We ran r2SCAN on HSE06 geometries on a Ga_Al-Ti_Al pair in wurtzite AlN (space group P6₃mc, no. 186) (charge 0, spin 1/2, about C1 symmetry, nucleus: Al with 4 N at 1.87 to 1.90 Å, 3.15 Å from the atom with the most spin) (remark: the isotropic part lacks core polarization) and found that its ²⁷Al Fermi contact coupling A_iso is 14.9 MHz and its ²⁷Al dipolar hyperfine coupling b (A∥ = a_iso + 2b) is 1.17 MHz.